DFT results

bond scission step SiI3* → SiI2* + I* on the Co/Si-terminated (100) facet of CoSi at an initial coverage of 7.7 O* per nm², in-plane cell area 1.17 nm² / harmonic transition-state theory on optB88-vdW//rev-vdW-DF2 (remark: the same calculation in rev-vdW-DF2 missed its lab check on clean surfaces' barriers; the surface itself rearranges; the layer rearranges into a lower form than its reference; the layer has a lower arrangement that the search missed; the saddle has no imaginary mode on a rigid slab; counts from the reactant's rearranged layer) / log10 of the forward rate constant in s⁻¹ (200 °C) 7.8 / log10 of the forward rate constant in s⁻¹ (300 °C) 8.6 / log10 of the forward rate constant in s⁻¹ (400 °C) 9.2
NH2* → NH* + H* on Si/Ti-terminated Ti5Si3(0001) / harmonic transition-state theory on RPBE//rev-vdW-DF2 (remark: the program warned about an electronic state) / log10 of the forward rate constant in s⁻¹ (200 °C) 9.0 / log10 of the forward rate constant in s⁻¹ (300 °C) 9.6 / log10 of the forward rate constant in s⁻¹ (400 °C) 10.1 / log10 of the backward rate constant in s⁻¹ (300 °C, per site at unit coverages) -5.4
H2(ads) → 2 H(ads) on Cp-covered Ir(111) (2.5 Cp nm⁻²), in-plane cell area 1.61 nm² / harmonic transition-state theory on rev-vdW-DF2 (remark: this method missed its lab check on clean surfaces' barriers; the saddle is mainly another motion than the bond's breaking) / log10 of the forward rate constant in s⁻¹ (200 °C) 9.6 / log10 of the forward rate constant in s⁻¹ (300 °C) 10.0 / log10 of the forward rate constant in s⁻¹ (400 °C) 10.3 / log10 of the backward rate constant in s⁻¹ (300 °C, per site at unit coverages) 5.0 / log10 of the reaction probability per collision from the gas (300 °C, if the layer doesn't block it) -2.2
surface reaction Hf(NH)F2(ads) + H(ads) → Hf(NH)F(ads) + HF(ads) on Hf/N-terminated HfN(100) / harmonic transition-state theory on optB88-vdW//rev-vdW-DF2 (remark: the same calculation in rev-vdW-DF2 missed its lab check on barriers; freeing the products takes more than this barrier; a lower minimum lies just before the saddle; a reactant or product has no intact minimum) / log10 of the forward rate constant in s⁻¹ (200 °C, per site at unit coverages) -17.7 / log10 of the forward rate constant in s⁻¹ (300 °C, per site at unit coverages) -12.3 / log10 of the forward rate constant in s⁻¹ (400 °C, per site at unit coverages) -8.5
elementary step *MoOCl → *MoO + *Cl on tetragonal-phase MoSi2(110) with mixed Mo/Si termination / harmonic transition-state theory on r2SCAN+rVV10//rev-vdW-DF2 (remark: the same calculation in rev-vdW-DF2 missed its lab check on barriers) / log10 of the forward rate constant in s⁻¹ (200 °C) -8.5 / log10 of the forward rate constant in s⁻¹ (300 °C) -4.8 / log10 of the forward rate constant in s⁻¹ (400 °C) -2.2 / log10 of the backward rate constant in s⁻¹ (300 °C, per site at unit coverages) 7.1
the reaction SiH3Cl* → SiH2Cl* + H* on Si-terminated TaSi2(10-12) precovered with 15.7 F per nm², 1.53 nm² cell / harmonic transition-state theory on rev-vdW-DF2 (remark: this method missed its lab check on clean surfaces' barriers; the surface itself rearranges; the layer rearranges into a lower form than its reference; an adsorbed state may be short-lived; it may split as it lands; the layer has a lower arrangement that the search missed; counts from the reactant's rearranged layer; the top may be too high, as its layer is in a higher form than the reactant's; the search may have missed a lower arrangement of the layer; may include a further rebuilding of the surface; the saddle is mainly another motion than the bond's breaking) / log10 of the forward rate constant in s⁻¹ (200 °C) -1.7 / log10 of the forward rate constant in s⁻¹ (300 °C) 0.4 / log10 of the forward rate constant in s⁻¹ (400 °C) 1.9
the reaction Al(C2H5)(Cp)* → Al(Cp)* + C2H5* on Al/Cu-terminated θ-CuAl2(101) / harmonic transition-state theory on RPBE//rev-vdW-DF2 / log10 of the forward rate constant in s⁻¹ (200 °C) 7.3 / log10 of the forward rate constant in s⁻¹ (300 °C) 8.2 / log10 of the forward rate constant in s⁻¹ (400 °C) 8.8 / log10 of the backward rate constant in s⁻¹ (300 °C, per site at unit coverages) 3.5
SiH2I2* → SiHI2* + H* on a RuSi(110) slab (CsCl type, Ru/Si-terminated) with a preadsorbed Cl coverage of 7.2 nm⁻², in-plane cell area 0.97 nm² / harmonic transition-state theory on RPBE//rev-vdW-DF2 (remark: the layer rearranges into a higher form than its reference, and a lower one may exist; an adsorbed state may be short-lived; the surface itself rearranges; the reactant is unbound in this method, so this means little) / log10 of the forward rate constant in s⁻¹ (200 °C) -1.8 / log10 of the forward rate constant in s⁻¹ (300 °C) 0.8 / log10 of the forward rate constant in s⁻¹ (400 °C) 2.5